Ge2Sn2Si3C in Amm2 | DFT-HSE06 (remark: doubtful: the cell and its end members may not have kept one structure) | energy relative to the composition-weighted average of Ge2Si5C and Ge2Sn5C in their Amm2 forms -5.128 meV/atom
Ge2Sn3Si2C in Amm2 | r2SCAN+SOC (remark: doubtful: the cell and its end members may not have kept one structure) | energy relative to the composition-weighted average of Ge2Si5C and Ge2Sn5C in their Amm2 forms 145.7 meV/atom